Simulation summary

PdCo$_{5}$ [P4/mmm] by r²SCAN+SOC → density of states within about 0.2 eV of the Fermi level 0.752 states/eV per atom, largest spin moment on one atom 1.984 μB, largest orbital moment on one atom, in size 0.073 μB